Computed values

WRuN$_{2}$ (Pmm2) by PET-OMat-S (machine-learned potential) → volume 11.1 Å³/atom
Hf$_{3}$Nb$_{3}$Al$_{2}$C$_{4}$ (P3m1) by PBEsol → volume 14.1 Å³/atom
LaLuAl$_{2}$O$_{6}$ (P$\bar{3}$m1) by PBE → volume 12.5 Å³/atom
GaAl3Sb2As2 (Amm2) by PBE+D4 → volume 25.9 Å³/atom
LiOsO3 (R-3c) by r2SCAN → volume 9.8 Å³/atom
W4S5Se3 (Cm), Cm order with 25% unlike pairs by PBE+D3(BJ) → volume 18.3 Å³/atom
AlB$_{5}$P$_{6}$ (Amm2) by GFN1-xTB (tight binding) → volume 17.6 Å³/atom
HfSi$_{3}$O$_{8}$ (C2) by PBEsol → volume 18.0 Å³/atom